Computed values

According to r²SCAN, the (110) facet of Zr$_{2}$MoRh (Fm$\bar{3}$m) (thickness t = 4.6 Å) has a ⟨d$_{NN}$⟩ of 2.676 Å, a separation of the film's two opposite outermost atomic planes of 2.234 Å and a minimum nearest-neighbour distance of 2.667 Å.
At the TM level, a phosphorus dopant on a bismuth site in InBi (P4/nmm) (substitution level 1/16) shows a density of states within about 0.4 eV of the Fermi energy of 0.340 states/eV per atom.